First-principles data

r2SCAN+U predicts that Li4CoF7 (F-43m) (remark: without LO-TO splitting) has a highest zone-center phonon frequency of 675 cm⁻¹.
r2SCAN+rVV10 gives rhodium monotelluride (P63/mmc) a density of 9.70 g/cm³, an energy above competing phases of 51 meV/atom, a cohesive energy of 4.52 eV/atom and a states at Fermi level of 0.57 per eV per atom.
r2SCAN predicts that PdCd6 (2 2 1) (Cmcm) has a surface energy of 0.78 J/m².
HSEsol gives K2HgGeSe4 (I-42m) a theoretical least direct gap of 2.50 eV, a theoretical band gap with spin-orbit coupling of 2.27 eV, a density of 5.13 g/cm³ and an energy above competing phases of -7 meV/atom.
r2SCAN predicts that PbSnTe2 (R-3m) has a bulk modulus of 43 GPa.
r2SCAN predicts that BeZnSi2P4 (I-4) has a density of 2.97 g/cm³, an energy above competing phases of 10 meV/atom and a cohesive energy of 3.94 eV/atom.
anisotropic Eliashberg theory in r2SCAN gives Ti3SiC2 (P63/mmc) a superconducting temperature by anisotropic Eliashberg theory in r2SCAN, with any correction for spin-orbit coupling of 0.5 K.
r2SCAN predicts that Li2NiO3 (C2/m) has a volume of 7.9 Å³ per atom.
r2SCAN predicts that K6CoS4 (11-20) (P63mc) has a surface energy of 0.33 J/m².
r2SCAN predicts that K3Tl3Bi2 (0 1 1) (Cmcm) has an ionization potential of 3.51 eV.
MPB, on r2SCAN with the gap of G₀W₀@r2SCAN predicts that Bi2InTaO7 (Imma) (gap: G0W0, wavelength: 450, height: 90) has a least pitch of two waveguides at 450 nm of 526 nm.
r2SCAN+rVV10 gives Sn4SiS6 (Cc) a volume of 25.9 Å³ per atom.